DFT results

perovskite magnesium metagermanate in Pnma, orthorhombic; GGA-PBEsol (remark: doubtful); m<sub>h</sub>* (harmonic average over directions) 1.423 m_0
ordered Hf<sub>0.25</sub>Zr<sub>0.75</sub>O<sub>2</sub> in P-4m2, tetragonal; GGA-PBEsol (remark: doubtful); m<sub>h</sub>* (harmonic average over directions) 1.647 m_0
YBi2O4Cl in P4/mmm, +1.5% uniaxial strain along [001]; GGA-PBE (remark: doubtful); m<sub>h</sub>* (harmonic average over directions) 1.043 m_0
LaSc<sub>2</sub>In<sub>2</sub>N<sub>5</sub> in R3m, rhombohedral; revPBE; m<sub>h</sub>* (harmonic average over directions) 0.610 m_0
Ba<sub>2</sub>ZrTiO<sub>6</sub> in Pmm2, orthorhombic, -0.75% axial strain in the [001] direction; GGA-PBEsol (remark: doubtful); m<sub>h</sub>* (harmonic average over directions) 1.265 m_0
InNbO<sub>4</sub> (indium niobate) in P-4m2, tetragonal, under 6 GPa pressure; GGA-PBE; m<sub>h</sub>* (harmonic average over directions) 1.488 m_0
CuSbF<sub>2</sub>Br<sub>2</sub> in Pmn2<sub>1</sub>, orthorhombic; PBE+D3(BJ) (remark: doubtful); m<sub>h</sub>* (harmonic average over directions) 2.081 m_0
Mg<sub>2</sub>ZnO<sub>3</sub> in P-3m1, trigonal; r2SCAN meta-GGA; m<sub>h</sub>* (harmonic average over directions) 1.110 m_0
BiSbSe2Te in R3m; DFT-LDA (remark: doubtful: the gap is so narrow that the bands may be inverted); m<sub>h</sub>* (harmonic average over directions) 0.068 m_0
SiGe in P-3m1, -1.5% uniaxial strain along [0001]; GGA-PBEsol; m<sub>h</sub>* (harmonic average over directions) 0.177 m_0; strain energy per atom 2.668 meV per atom; σ (uniaxial, tension positive) -2.629 GPa
CdI2-type magnesium iodide; DFT-LDA; m<sub>h</sub>* (harmonic average over directions) 0.500 m_0
AgAlPt3O8 in R3m, +2% biaxial strain in the (0001) plane, other dimensions held; GGA-PBE (remark: doubtful); m<sub>h</sub>* (harmonic average over directions) 5.046 m_0
CdZn3SeTe3 in P3m1, at 3 GPa; r2SCAN+SOC; m<sub>h</sub>* (harmonic average over directions) 0.254 m_0
Sn<sub>2</sub>GeSiO<sub>8</sub> in Cmm2, orthorhombic; PBE+D3(BJ); m<sub>h</sub>* (harmonic average over directions) 1.646 m_0
Sc2InGaY2N6 in C2; GGA-PBEsol; m<sub>h</sub>* (harmonic average over directions) 0.613 m_0
Ga2AlN3 in Imm2; PBEsol+D3; m<sub>h</sub>* (harmonic average over directions) 0.467 m_0